formula, space group, case, theory, remark, result
"monoclinic HfO2, space group P21/c, doped with terbium (6.25% of cation sites) and containing 1.56% compensating oxygen vacancies", -, "fully relaxed Hf30Tb2O63 supercell, one special quasi-random structure", r2SCAN+rVV10, -, mean Bader charge on Tb atoms 2.20 e; mean Bader charge on Hf atoms 2.72 e; mean Bader charge on O atoms -1.36 e
(2×2) adatom and rest-atom reconstruction of bare Si(111), -, "C atom (bonded to 3 H and O) of intact adsorbed MeOH, surface coverage 0.65 nm⁻²", r2SCAN ΔSCF on r2SCAN+rVV10 geometries, not checked against measurements; the real surface's full reconstruction is left out, initial-state part of the C 1s shift (relative to C bonded to 3 H and O in gaseous MeOH) 2.25 eV
hexagonal lanthanum(III) oxide, -, Fe_La, HSE, -, "shortest Fe–O bond length, q = +3 1.89 angstrom; Fe dopant offset from the lattice site at q = +3 0.61 angstrom; shortest Fe–O bond length, q = +2 1.89 angstrom; Fe dopant offset from the lattice site at q = +2 0.61 angstrom; shortest Fe–O bond length, q = 0 1.90 angstrom; Fe dopant offset from the lattice site at q = 0 0.76 angstrom"
luzonite-type Ga0.75Al0.25As, -, "Si_i, atomically ordered alloy", r2SCAN with HSE06 band edges, a charge may not be stable; a lower state may be missing; a further charge may be stable, lowest stable charge state q -2 e
iridium, Fm-3m, "adsorbed Cl* on the (111) facet, unreconstructed vicinal (332), close-packed B-type steps (triangular microfacet), terrace width 12.5 Å, one Cl per 8.1 Å of step length, Cl at a step site bound to 1 step-edge Ir", GGA-PBEsol, not checked against measurements; on a coarse k-mesh; may be a saddle, energy relative to the most stable step site 0.41 eV
Zr diffusion along the coincidence interface of Cu(111) with Si-terminated 3C-SiC(111), -, "matched at 13:9 surface cells, rotated by 13.9°, SiC strained by -1.4% and -1.4%", GGA-PBEsol, the same calculation in r2SCAN missed its lab check; an idealized interface, energy of substitutional Zr above the most favourable Zr configuration there 0.00 eV
amorphous In-Ga-O with In:Ga = 1:2, -, "O atom (bonded to 2 In and 1 Ga; to 1 In and 2 Ga without the defect; 2.57 Å from the defect) at an O vacancy holding one H (charge -1; as H on metal; the missing O was bonded to 3 Ga; nearest metals Ga at 1.9 Å, Ga at 2.2 Å, Ga at 2.5 Å, Ga at 2.5 Å and Ga at 2.9 Å)", r²SCAN, "such values missed their lab check; a learned potential made the glass; metals trap two of the electrons, and in HSE06 such forms are almost never as stable as charge +1; includes a lasting rearrangement of the glass; the sign means little, as η is near 1", ¹⁷O quadrupole coupling C_Q (eQV_zz/h) 3.45 MHz; electric-field-gradient (EFG) asymmetry η 0.95
polar orthorhombic (Pca21) Hf0.5Zr0.5O2 with Sr on 3.12% of the cation sites and W on 3.12% of the cation sites, -, "stress-free, one quasi-random Hf15Zr15SrWO64 cell, uniform polarization reversal with the polar and spacer layers swapping roles", DFT-LDA, not checked against measurements, "switching barrier Eb 45.4 meV per formula unit; end-point energy difference of the switching path (final minus initial) at fixed dopant arrangement -0.2 meV per formula unit; spontaneous polarisation along c, taken as half the switched charge 55.7 μC cm⁻²"
Si3N4 with an overlayer of SiO2, -, added Si atom (bonded to 3 N at 1.76 to 1.79 Å and 1 Si at 2.40 Å; 6.6 Å into the amorphous Si3N4 from the interface) at interstitial Si (charge 0; 6.6 Å into the amorphous Si3N4 from the interface) in a stack, HSE06 ΔSCF, atoms' shifts narrowly missed their lab check; one small model of the interface; includes a wider rearrangement of the stack; a bond of the stack has broken; the frozen core made Si's shifts 12% too large in test molecules, Si 2p binding energy shift relative to the average inside the defect-free amorphous Si3N4 -1.42 eV
a-InGaZnO (In:Ga:Zn = 3:1:2), -, "Ga atom (neighbours O at 1.82, 1.87, 1.88, 1.93 and 2.21 Å; nearest metal Ga at 2.97 Å; 2.5 Å from the defect) at interstitial H (charge +1; as a hydroxyl; nearest metals In at 2.5 Å, Ga at 2.5 Å, In at 2.6 Å, In at 2.7 Å and Zn at 2.8 Å)", r2SCAN ΔSCF, "not checked against measurements; a learned potential made the glass; without the cell's charged background, about 0.2 eV higher per unit of positive charge", Ga 2p binding energy relative to the average for gallium in the defect-free film -0.20 eV
"WOCl4/Rh(111), clean surface", -, "coverage 1.01 per nm², reacted: split into WOCl2 (on Rh) and 2 × Cl (on Rh), 2 W-Cl bonds opened", r2SCAN+rVV10, this method missed its lab check; other products may be lower, "adsorption energy with surface reaction, referenced to the gas-phase molecule (exothermic negative) -4.55 eV"
fluorine-passivated α-Al2O3(0001) with 10.2 fluorine atoms per nm², -, "reaction Al(CH3COO)2* + F* → Al vacancy + AlF(CH3COO)2(g) at a top Al atom (originally bonded to 3 F and 3 O), rebuilt surface, 1.37 nm² simulation cell", r2SCAN+rVV10, "not checked against measurements; the surface has many rebuilt forms, and lower ones may exist", etch product desorption energy 6.25 eV